Q: What does RPBE//r²SCAN+rVV10 give for the etch step *WCl5 + *Cl → WCl6(g) (the W is an adatom, and takes Cl from the terrace) on W(110) with 3.5 Cl/nm² on the terrace (in-plane supercell area: 1.13 nm2) (remark: not checked against measurements)?
A: The reaction energy (to the separated products) is 4.38 eV.

Q: What does PBEsol at r²SCAN's lattice give for a B_Si-B_Si pair in low quartz (O2Si) (charge -1, C1 symmetry, local vibrational mode: the highest of 3, in a phonon gap) (remark: its lab check passed, but had no case like this)?
A: The harmonic wavenumber is 895 cm-1.